formula & method & highest thermal expansion in any direction at 300 K by HSE06 [10⁻⁶/K] \\
\hline
zircon-type tantalum borate & first-order quasi-harmonic phonons in HSE06 (with r2SCAN's k-mesh correction) & 3.2 \\